Q: What does r²SCAN give for Pr8YGa [No. 123] (remark: 4f moments left out)?
A: The largest atomic moment is 0.25 μB, the magnetisation is 0.00 T and the size of the spin polarisation at Fermi level is 0.00 %.

Q: What does r²SCAN+rVV10 give for NiW2Se4Cl2 [No. 164] (remark: the magnetic order is undecided)?
A: The largest atomic moment is 1.57 μB, the magnetisation is 0.13 T and the lead of parallel spins over the best other order is 0.0 meV per magnetic atom.